Formula & Space group & Case & Method & Result \\
\hline
MgSn3O4 & P4mm & - & rev-vdW-DF2 & electron effective mass m* 0.49 m_e \\
Na2SrPbS4 & I-42m & - & HSE06@PBE & theoretical smallest direct gap 2.729 eV \\
Ru2PtNi & P2/m & at 6 GPa & optB88-vdW & mean density of states in a window of roughly ±0.2 eV centred on E_F 1.527 states/eV per atom; ⟨v_F⟩ 3.083 10⁵ m/s \\
MgCdPb2O4 & P4mm & at 6 GPa & HSE06@PBE & theoretical bandgap energy 1.73 eV \\